{"formula": "Na2PbI4", "sg": "#65", "case": "(001) plane strained biaxially by +2.4%", "xc": "r2SCAN meta-GGA", "volume [Å³ per atom]": 40.5}
{"formula": "NaGeO6I", "sg": "#149", "xc": "WC", "volume [Å³ per atom]": 13.3}
{"formula": "TiTaWAl", "sg": "#216", "xc": "PET-MAD-S 1.6 (machine-learned potential)", "volume [Å³ per atom]": 16.4}
{"formula": "ordered Sr3Al2As0.5P3.5", "sg": "#1", "xc": "GGA-PBEsol", "volume [Å³ per atom]": 24.5}